Calculated properties

(101)-oriented alpha-cristobalite SiO2 with 4.9 Q3 Si-OH surface sites per nm², band of the O-H stretch of hydrogen-bonded OH bonded to Si (one mode per cell) at the reacting site after the step O-HfCl3* + MeOH → O-HfCl2(OMe)* + HCl (earlier: HfCl4 binds at O-H and loses Cl as HCl), in-plane cell area of 1.6 nm² by r2SCAN+rVV10 (remark: not checked against measurements; the product may have lower forms) => IR intensity per cell from the dynamic dipole normal to the surface 160 km/mol